According to r²SCAN on HSE06 geometries, O incorporated on the As sublattice neighboring a Ga vacancy (O(As)–V(Ga)) in zincblende gallium arsenide (No. 216) (charge 0, spin 1, about Cs symmetry, nucleus: As with 4 Ga at 2.45 to 2.47 Å, 4.09 Å from the atom with the most spin, mean of 2 alike) has an arsenic-75 quadrupolar coupling constant CQ of 8.95 MHz and a Voronoi atomic spin population ρ of 0.039 electrons.